DFT results

crystal; space group; method; volume [Å³ per atom]
PrMnCu10; Cmmm; DFT (PBE); 14